Computed values

Crystal, System, Functional, Electron affinity [eV]
CdMgCl₄, "2D form, +1.6% in-plane biaxial strain", HSE06, 3.40